Computed values

## orthorhombic NbVO5 in Pmn2_1, biaxial ε_∥ = +1.6%, (001) plane
DFT (PBEsol) results
computed E_gap: 1.74 eV

## Li2BaSiS4 in I-42m
TASK results
hole effective mass (harmonic mean over directions): 0.991 m_0

## Zr2N2Te in P63/mmc, +2% biaxial strain in the (0001) plane, other dimensions held
DFT (PBEsol) results
remark: without LO-TO splitting
ω_max(Γ): 581 cm-1

## HgSc2Se2Te2 in C2, -1.5% biaxial strain in the (001) plane
r2SCAN meta-GGA results
average volume per atom: 33.2 Å^3/atom

## trigonal SrMn2Bi2 in P-3m1
SevenNet-0 (machine-learned potential) results
remark: not the ground state
average volume per atom: 30.5 Å^3/atom

## tetragonal NiAuAgIn in I-4m2
HSE06 hybrid DFT results
formation energy: -0.05 eV per atom

## tetragonal GdPt5Al2 in I4/mmm
PET-OMat-S (machine-learned potential) results
wavenumber of the lowest-lying optical phonon at the Brillouin zone centre (negative if imaginary): 71.49 cm-1

## monoclinic LaSc5O9 in Cm
DFT (PBEsol) results
average volume per atom: 11.8 Å^3/atom